compound	space group	case	functional	remark	result
BaCrSb2	No. 139	-0.8% [001] uniaxial strain	GGA-PBEsol	-	volume per atom 28.7 Å³ per atom
Zr6CN5	No. 10	+3.6% [100] uniaxial strain, lateral dimensions fixed	GGA-PBEsol	-	electronic density of states near the Fermi level (within about 0.4 eV) 0.309 states/eV per atom; strain energy per atom 21.12 meV/atom; σ (uniaxial, tension positive) 15.42 GPa
AgVO3	No. 227	-	GGA-PBE	-	theoretical energy band gap 0.59 eV
FeB2N3	No. 155	antiferromagnetic order between adjacent (10-10) planes	DFT-LDA	-	magnetic moment 0.00 Bohr magnetons per atom
SiGe	No. 24	-	HSE06@PBE	-	theoretical lowest direct bandgap 1.205 eV
RhCo	P-3m1	+1% uniaxial strain along [11-20], other dimensions held	GGA-PBE	-	magnetic moment 0.00 Bohr magnetons per atom
NbCoB	P-62m	-	DFT-LDA	doubtful	volume per atom 10.5 Å³ per atom
CoZnOSe	No. 156	-	GGA-PBEsol	-	magnetic moment 0.70 Bohr magnetons per atom
PtCu5Al2	No. 166	pressurized to 4 GPa	EAM (force field)	-	volume per atom 12.5 Å³ per atom
NaKCl2	No. 166	-	HSE06@PBE	-	theoretical energy band gap 6.22 eV
LaAgOS	No. 156	+3.6% [1-100] uniaxial strain	DFT-LDA	-	theoretical energy band gap 0.00 eV
B2NP	No. 160	(0001)-plane biaxial strain: -2.4%, cell clamped out of plane	GFN1-xTB (tight binding)	-	strain energy per atom 17.50 meV/atom; average in-plane stress (σ_xx + σ_yy)/2 (tensile > 0) -13.88 GPa